{"formula": "Rb2BaPtO4", "sg": "I-4m2", "xc": "MACE-MPA-0 (machine-learned potential)", "lowest optical phonon at the zone centre (negative if imaginary) [cm⁻¹]": -34.64}
{"formula": "ZrTa3Pt2Ge4", "sg": "Cm", "xc": "DFT (PBEsol)", "volume [Å³ per atom]": 16.6}
{"formula": "Zr2TaTe6", "sg": "C2/m", "case": "shear strain of +4.5% between the [100] and [010] directions", "xc": "DFT (LDA)", "density of states within about 0.2 eV of the Fermi level [states/eV per atom]": 0.483}
{"formula": "C4H5NO3", "sg": "P212121", "case": "under 3 GPa", "xc": "MS1", "remark": "doubtful", "electron effective mass [electron masses]": 5.94}